Computed values

amorphous In-Ga oxide (In:Ga = 2:1), Ga atom (bonded to 4 O; 3.32 Å from the defect) at two interstitial H from a split H2 (charge 0; as one H on metal and a hydroxyl; the metals nearest to either H are In at 1.7 Å, Ga at 2.5 Å, In at 2.7 Å, In at 2.8 Å and In at 3.0 Å) | HSE06 on r²SCAN geometries (remark: such values missed their lab check; a learned potential made the glass) | C_Q(⁷¹Ga) 26.0 MHz
amorphous InGaZnO4 of low density (5.53 g/cm³), Ga atom (bonded to 4 O; 3.92 Å from the defect) at an O vacancy (charge +2; the missing O was bonded to 1 In, 1 Ga and 2 Zn; nearest metals Zn at 1.5 Å, Ga at 2.3 Å, In at 2.4 Å, Ga at 3.2 Å and Zn at 3.3 Å) | HSE06 on r²SCAN geometries (remark: such values missed their lab check; a learned potential made the glass; the sign means little, as η is near 1) | C_Q(⁷¹Ga) 14.5 MHz
In-Ga-Zn oxide (amorphous, 1:1:4 metal atomic ratio), Ga atom (bonded to 4 O at 1.84 to 1.92 Å), defect-free, melt-quenched sample 5 | r²SCAN with semicore states (remark: such values missed their lab check; a learned potential made the glass) | C_Q(⁷¹Ga) -16.3 MHz
Ga₂O₃ in the amorphous state, Ga atom (with a share of the trapped electrons; neighbours O at 1.83, 1.89 and 1.95 Å; nearest metal Ga at 2.52 Å; 1.42 Å from the defect) at an O vacancy (charge 0; the missing O was bonded to 3 Ga; nearest metals Ga at 1.4 Å, Ga at 1.8 Å, Ga at 2.2 Å, Ga at 2.8 Å and Ga at 3.0 Å) | r²SCAN (remark: such values missed their lab check; a learned potential made the glass) | C_Q(⁷¹Ga) 19.2 MHz | asymmetry parameter η of the electric field gradient tensor 0.57
In-Ga-Zn oxide (amorphous, 1:4:1 metal atomic ratio), Ga atom (bonded to 4 O; 3.25 Å from the defect) at an O vacancy holding one H (charge +1; as H on metal; the missing O was bonded to 1 In and 3 Ga; nearest metals Ga at 1.9 Å, Ga at 2.1 Å, Ga at 2.5 Å, In at 2.5 Å and Ga at 3.2 Å) | r²SCAN (remark: such values missed their lab check; a learned potential made the glass) | C_Q(⁷¹Ga) 26.2 MHz | asymmetry parameter η of the electric field gradient tensor 0.18
a-InGaO (In:Ga = 1:2), Ga atom (bonded to 5 O; 2.55 Å from the defect) at an O vacancy holding two H (charge +2; as one H on metal and a hydroxyl; the missing O was bonded to 3 Ga; nearest metals Ga at 2.0 Å, Ga at 2.1 Å, Ga at 2.3 Å, Ga at 2.8 Å and Ga at 3.1 Å) | r²SCAN (remark: such values missed their lab check; a learned potential made the glass) | C_Q(⁷¹Ga) 8.8 MHz | asymmetry parameter η of the electric field gradient tensor 0.35
a-GaZnO (Ga:Zn = 5:1), Ga atom (bonded to 4 O; 3.88 Å from the defect) at an O vacancy with one H 4.0 Å away (charge +1; as H on metal; the missing O was bonded to 3 Ga; the metals nearest to the vacant site are Ga at 1.7 Å, Ga at 2.1 Å, Ga at 2.4 Å, Ga at 3.0 Å and Ga at 3.4 Å) | HSE06 on r²SCAN geometries (remark: such values missed their lab check; a learned potential made the glass; includes a lasting rearrangement of the glass) | C_Q(⁷¹Ga) -6.4 MHz
In-Ga-Zn oxide (amorphous, 1:1:2 metal atomic ratio), Ga atom (bonded to 4 O; 3.70 Å from the defect) at an O vacancy (charge 0; the missing O was bonded to 2 In and 1 Ga; nearest metals Ga at 1.5 Å, In at 1.7 Å, In at 2.2 Å, Ga at 3.3 Å and Ga at 3.5 Å) | HSE06 on r²SCAN geometries (remark: such values missed their lab check; a learned potential made the glass) | C_Q(⁷¹Ga) -14.5 MHz
a-GaZnO (Ga:Zn = 1:1), Ga atom (bonded to 4 O; 3.86 Å from the defect) at an O vacancy holding one H (charge +1; as H on metal; the missing O was bonded to 2 Ga and 2 Zn; nearest metals Ga at 1.8 Å, Ga at 2.1 Å, Zn at 2.4 Å, Zn at 2.4 Å and Zn at 3.5 Å) | r²SCAN (remark: such values missed their lab check; a learned potential made the glass) | C_Q(⁷¹Ga) -23.8 MHz | asymmetry parameter η of the electric field gradient tensor 0.49
In-Ga-Zn oxide (amorphous, 1:3:6 metal atomic ratio), Ga atom (bonded to 4 O; 3.09 Å from the defect) at interstitial H (charge +1; as a hydroxyl; nearest metals Zn at 2.3 Å, Ga at 2.5 Å, Ga at 2.6 Å, Zn at 2.7 Å and Ga at 3.1 Å) | r²SCAN (remark: such values missed their lab check; a learned potential made the glass) | C_Q(⁷¹Ga) 15.9 MHz | asymmetry parameter η of the electric field gradient tensor 0.51
a-InGaO (In:Ga = 3:1), Ga atom (bonded to 4 O; to 6 O without the defect; 2.54 Å from the defect) at an O vacancy (charge 0; the missing O was bonded to 3 In and 1 Ga; nearest metals In at 1.5 Å, In at 2.4 Å, Ga at 2.5 Å, In at 2.6 Å and In at 2.8 Å) | LAK on r²SCAN geometries (remark: such values missed their lab check; a learned potential made the glass; it may ionize in a larger cell; includes a lasting rearrangement of the glass) | C_Q(⁷¹Ga) 27.2 MHz
a-GaZnO (Ga:Zn = 2:1), Ga atom (bonded to 4 O; 3.34 Å from the defect) at an O vacancy (charge 0; the missing O was bonded to 2 Ga and 1 Zn; nearest metals Ga at 1.5 Å, Ga at 1.5 Å, Zn at 2.3 Å, Ga at 2.9 Å and Ga at 3.3 Å) | r²SCAN (remark: such values missed their lab check; a learned potential made the glass) | C_Q(⁷¹Ga) -13.6 MHz | asymmetry parameter η of the electric field gradient tensor 0.68
amorphous In-Ga-Zn oxide (In:Ga:Zn = 2:1:2), Ga atom (bonded to 5 O; 3.99 Å from the defect) at interstitial H (charge +1; as a hydroxyl; nearest metals Zn at 2.4 Å, Zn at 2.4 Å, In at 2.5 Å, In at 2.6 Å and Ga at 2.7 Å) | HSE06 on r²SCAN geometries (remark: such values missed their lab check; a learned potential made the glass; the sign means little, as η is near 1) | C_Q(⁷¹Ga) -23.0 MHz
In-Ga-Zn oxide (amorphous, 3:2:1 metal atomic ratio), Ga atom (with a share of the trapped electrons; neighbours O at 1.90, 1.92 and 1.98 Å; nearest metal In at 2.69 Å; 2.34 Å from the defect) at interstitial H (charge -1; as a hydroxyl; nearest metals Ga at 2.3 Å, In at 2.5 Å, Ga at 2.5 Å, In at 2.6 Å and In at 2.9 Å) | HSE06 on r²SCAN geometries (remark: such values missed their lab check; a learned potential made the glass; metals trap two of the electrons, and in HSE06 such forms are almost never as stable as charge +1; includes a lasting rearrangement of the glass; the sign means little, as η is near 1) | C_Q(⁷¹Ga) 23.9 MHz | asymmetry parameter η of the electric field gradient tensor 0.92
a-InGaO (In:Ga = 1:1), Ga atom (bonded to 5 O at 1.85 to 2.12 Å), defect-free, melt-quenched sample 6 | r²SCAN with semicore states (remark: such values missed their lab check; a learned potential made the glass) | C_Q(⁷¹Ga) -32.3 MHz
In-Ga-Zn oxide (amorphous, 1:3:2 metal atomic ratio), Ga atom (bonded to 4 O; 3.52 Å from the defect) at interstitial H (charge -1; as H on metal; nearest metals Ga at 1.8 Å, Zn at 1.8 Å, Zn at 2.8 Å, In at 2.9 Å and Ga at 3.1 Å) | HSE06 on r²SCAN geometries (remark: such values missed their lab check; a learned potential made the glass; usually not the lowest form at this charge) | C_Q(⁷¹Ga) -14.1 MHz
In-Ga-Zn oxide (amorphous, 2:1:3 metal atomic ratio), Ga atom (bonded to 4 O; 3.31 Å from the defect) at interstitial H (charge -1; as H on metal; nearest metals In at 1.8 Å, Zn at 2.4 Å, Zn at 2.5 Å, In at 2.8 Å and Zn at 3.0 Å) | LAK on r²SCAN geometries (remark: such values missed their lab check; a learned potential made the glass; usually not the lowest form at this charge) | C_Q(⁷¹Ga) -12.5 MHz
a-InGaO (In:Ga = 1:5), Ga atom (bonded to 4 O; 3.42 Å from the defect) at an O vacancy (charge 0; the missing O was bonded to 3 Ga; nearest metals Ga at 1.5 Å, Ga at 1.6 Å, Ga at 2.1 Å, Ga at 3.3 Å and Ga at 3.4 Å) | r²SCAN (remark: such values missed their lab check; a learned potential made the glass) | C_Q(⁷¹Ga) -20.0 MHz | asymmetry parameter η of the electric field gradient tensor 0.57
In-Ga-Zn oxide (amorphous, 3:1:1 metal atomic ratio), Ga atom (bonded to 4 O; 3.13 Å from the defect) at interstitial H (charge -1; as a hydroxyl; nearest metals Ga at 2.4 Å, Zn at 2.5 Å, In at 2.6 Å, In at 2.8 Å and In at 2.9 Å) | LAK on r²SCAN geometries (remark: such values missed their lab check; a learned potential made the glass; it may ionize in a larger cell; metals trap two of the electrons, and in HSE06 such forms are almost never as stable as charge +1; includes a lasting rearrangement of the glass) | C_Q(⁷¹Ga) -12.3 MHz
In-Ga-Zn oxide (amorphous, 1:2:1 metal atomic ratio), Ga atom (bonded to 4 O; 3.71 Å from the defect) at interstitial H (charge -1; as a hydroxyl; nearest metals In at 2.5 Å, Zn at 2.6 Å, In at 2.7 Å, In at 2.7 Å and Zn at 2.8 Å) | HSE06 on r²SCAN geometries (remark: such values missed their lab check; a learned potential made the glass; it may ionize in a larger cell; metals trap two of the electrons, and in HSE06 such forms are almost never as stable as charge +1; includes a lasting rearrangement of the glass) | C_Q(⁷¹Ga) 22.0 MHz
a-GaZnO (Ga:Zn = 1:5), Ga atom (bonded to 4 O at 1.82 to 1.89 Å) (the lower in coupling of 2 such), defect-free, melt-quenched sample 5 | r²SCAN with semicore states (remark: such values missed their lab check; a learned potential made the glass) | C_Q(⁷¹Ga) -14.0 MHz
amorphous In-Ga-Zn oxide (In:Ga:Zn = 2:3:1), Ga atom (bonded to 5 O; 3.65 Å from the defect) at an O vacancy holding two H (charge 0; as two H on metals; the missing O was bonded to 1 In, 2 Ga and 1 Zn; nearest metals Ga at 2.0 Å, Ga at 2.2 Å, In at 2.3 Å, Zn at 2.8 Å and Ga at 3.4 Å) | LAK on r²SCAN geometries (remark: such values missed their lab check; a learned potential made the glass) | C_Q(⁷¹Ga) 9.9 MHz
a-GaZnO (Ga:Zn = 1:2), Ga atom (bonded to 4 O; 3.67 Å from the defect) at an O vacancy (charge +2; the missing O was bonded to 3 Zn; nearest metals Zn at 1.8 Å, Zn at 1.9 Å, Ga at 3.0 Å, Ga at 3.1 Å and Ga at 3.2 Å) | LAK on r²SCAN geometries (remark: such values missed their lab check; a learned potential made the glass; includes a lasting rearrangement of the glass; the sign means little, as η is near 1) | C_Q(⁷¹Ga) -20.0 MHz